{"formula": "WS2:Ta ([Ta] = 10^20.35 cm⁻³, growth temperature 900 °C, anion share 0.4)", "xc": "r2SCAN", "remark": "an upper limit", "log₁₀(compensating charge density/cm⁻³)": 12}
{"formula": "PdHfS4", "sg": "P-3m1, trigonal", "xc": "r2SCAN+rVV10", "crystal density [g/cc]": 5.56, "energy above the convex hull of competing phases [meV atom⁻¹]": 70, "cohesive energy per atom [eV per atom]": 4.92}
{"formula": "La2Cu5As5", "sg": "I4/mmm, tetragonal", "xc": "the learned potential PET-MAD, at its own relaxed structure and not DFT's", "V0 (MLIP-relaxed structure) [Å³/atom]": 18.20, "formation energy from a machine learning potential at its own optimized geometries [eV per atom]": -0.612, "ΔE_MLIP vs. competing phases (all phases MLIP-relaxed) [meV atom⁻¹]": 47}
{"formula": "Li-doped (10^17.3 cm⁻³) ZnSe alloyed with 11% ZnTe and grown at 1000 °C with an anion share of 0.8", "xc": "r2SCAN", "log10 of the hole concentration in cm⁻³": 17.82, "acceptor level EA [eV]": 0.0779, "base-10 logarithm of the equilibrium solubility in cm⁻³": 20.55, "solute supersaturation Δμ [eV]": -1.15}
{"formula": "Nb2TeSe2O13", "sg": "C2, monoclinic", "xc": "HSE06+D3", "formation energy per atom [eV per atom]": -1.42}
{"formula": "Na3TaI2F6", "sg": "P-3, trigonal", "xc": "r2SCAN", "crystal density [g/cc]": 3.97, "energy above the convex hull of competing phases [meV atom⁻¹]": 24, "cohesive energy per atom [eV per atom]": 4.37}
{"formula": "KNi2P2", "sg": "I4/mmm", "xc": "PBE", "calculated energy band gap [eV]": 0.00}
{"formula": "D022 NbPd3(112) surface", "xc": "RPBE", "RPBE adsorption energy of C [eV]": 2.66, "RPBE adsorption energy of O [eV]": -1.23, "RPBE adsorption energy difference E_ads(C) − E_ads(O) [eV]": 3.89}